Calculated properties

AuCu2GaS4 in I-42m, no. 121 (+1% biaxial strain parallel to (001)) was studied in PET-OMat-S (machine-learned potential), where its strain energy equals 0.721 meV/atom and its direction-averaged in-plane stress σ_ip (positive for tension) equals 0.607 GPa.
Within CHGNet 0.3.0 (machine-learned potential), Hf2Ti3CN4 in I4mm, no. 107 (-2% biaxial strain parallel to (110)) is found to have a strain energy of 9.619 meV/atom and a direction-averaged in-plane stress σ_ip (positive for tension) of -7.502 GPa.